First-principles data

Task: estimate the r2SCAN+rVV10 result for a slab model of the orthorhombic Pca21 ZrO₂ (001) surface (free-standing, 6 cation layers) (polar axis c, in-plane lattice relaxed, with areas as cut, bare, faces named by its polarization as cut) (remark: not checked against measurements; the film left that phase as it relaxed, and what it became depends on the search).
Answer: vertical distance from cation layer 1 to cation layer 2, counted from the surface with positive bound charge 2.447 Å, vertical distance from cation layer 2 to cation layer 3, counted from the surface with positive bound charge 2.867 Å, vertical distance from cation layer 3 to cation layer 4, counted from the surface with positive bound charge 2.434 Å, vertical distance from cation layer 4 to cation layer 5, counted from the surface with positive bound charge 2.867 Å and vertical distance from cation layer 5 to cation layer 6, counted from the surface with positive bound charge 2.447 Å

Task: estimate the DD-r2SCAN result for a vanadium-for-Hf substitution in monoclinic hafnium(IV) oxide (net spin 1 μB at charge +2 and 0 μB at charge +1) (remark: the same atoms are lower as another defect; the host also self-traps holes; from an extrapolated curve; such barriers missed their lab check, and real ones can be far lower).
Answer: classical hole capture barrier at charge +1 from the configuration coordinate diagram 0.04 eV and Marcus barrier for hole capture in charge state +1 0.05 eV